Simulation summary

* orthorhombic Hf4ZnN2 in Cmcm: r²SCAN mean atomic volume 15 Å³ per atom